Computed values

DFT-LDA gives tetragonal (P42/nmc) ZrO2 with Gd on 6.25% of the cation sites and compensating vacancies on 1.56% of the O sites (clamped to the polar phase's (001) plane at -1% biaxial strain, in its own lowest orientation, one quasi-random Zr30Gd2O63 cell) (remark: the same calculation in r2SCAN+rVV10 missed its lab check) an energy relative to the polar Pca21 film of -22.2 meV per formula unit. DFT-LDA gives polar orthorhombic (Pca21) HfO2 (clamped to the polar phase's (001) plane at -3% biaxial strain, in its own lowest orientation) (remark: not checked against measurements) an energy relative to the polar Pca21 film of -67.6 meV per formula unit. r2SCAN meta-GGA gives calcium-doped ZrO2, monoclinic P21/c polymorph, 3.12% cation-site substitution, 1.56% of O sites vacant as compensation (polar-phase (001) in-plane lattice, ε∥ = +2%, this phase in its lowest-energy epitaxial orientation, single quasirandom Zr31CaO63 supercell) (remark: not checked against measurements) an energy relative to the polar Pca21 film of -74.8 meV per formula unit. DFT-LDA gives Hf0.5Zr0.5O2 in the polar orthorhombic Pca2_1 phase (polar-phase (001) in-plane lattice, ε∥ = +3%, this phase in its lowest-energy epitaxial orientation, single quasirandom Hf16Zr16O64 supercell) (remark: not checked against measurements) an energy relative to the polar Pca21 film of -19.0 meV per formula unit.